InBiSe3, isolated sheet, both in-plane lattice constants changed by +1.6%
functional: PBE+D4
frequency of the lowest Γ-point optical mode (negative values denote imaginary frequencies): 31.47 1/cm

In2PAs (P-4m2), +3% biaxial strain in the (001) plane, other dimensions held
functional: PET-OMAD-S (machine-learned potential)
frequency of the lowest Γ-point optical mode (negative values denote imaginary frequencies): 61.70 1/cm

VTiO4 (P2_1/m, monoclinic)
functional: MACE-MPA-0 (machine-learned potential)
frequency of the lowest Γ-point optical mode (negative values denote imaginary frequencies): 34.27 1/cm

NbRuCa2O6 (P4/mmm, tetragonal)
functional: SevenNet-l3i5 (machine-learned potential)
frequency of the lowest Γ-point optical mode (negative values denote imaginary frequencies): -82.95 1/cm